## AlIn [P4/mmm]
r2SCAN meta-GGA results
remark: doubtful: the cell and its end members may not have kept one structure
enthalpy of mixing ΔH_mix with respect to pure I4/mmm indium and I4/mmm aluminum: 215.9 meV atom⁻¹

## ordered Al₀.₂₅In₀.₇₅ [I4/mmm]
DFT-LDA results
remark: doubtful: the cell and its end members may not have kept one structure
enthalpy of mixing ΔH_mix with respect to pure I4/mmm indium and I4/mmm aluminum: 109.3 meV atom⁻¹